Task: estimate the AM05 result for Pb₃SnO₆ [R3̄, No. 148] (remark: doubtful: it includes the strain energy of another functional's geometry).
Answer: heat of formation -1.1 eV per atom

Task: estimate the PBEsol result for CaCrMnP₂ [I4̄m2, No. 119] (+3% biaxial strain in (100), no Poisson relaxation) (remark: without LO-TO splitting).
Answer: highest-frequency Γ mode without LO–TO splitting 399 cm^-1

Q: What does r2SCAN+rVV10 give for YSc₂GaN₄ [Pmm2, No. 25] (lattice fixed to that of YIn₂GaN₄)?
A: The calculated minimum direct energy gap is 2.954 eV.

Task: estimate the r²SCAN result for Hg₂Zn₃S₃Te₂ [Cm, No. 8].
Answer: V/N 25 Å³ per atom

Q: What does PBEsol give for ordered Hf₀.₅Ti₀.₅W₃ [Cmmm, No. 65]?
A: The K0 is 258 GPa.

Q: What does MACE-MPA-0 (machine-learned potential) give for MnZnCo2Se4 [P-42m] (remark: doubtful: it relaxed to a cell whose proportions differ from the given one's by over 8%)?
A: The V/N is 21 Å³ per atom.

Task: estimate the PBEsol result for Ta₂CoAl₃ [R3̄m, No. 166] (uniaxial [112̄0] strain of +0.5%).
Answer: DOS near EF (about ±0.2 eV) 0.786 states/eV per atom, energy difference ΔE with respect to the unstrained lattice 0.321 meV per atom and uniaxial stress (+ tensile, − compressive) 1.389 GPa

Task: estimate the r²SCAN result for MgBiO₃ [R3̄, No. 148].
Answer: length of lattice vector a 5.568 Å, unit-cell parameter c 15.05 Å, ρ 6.936 g/cm³ and average nearest-neighbor distance ⟨dNN⟩ 2.074 Å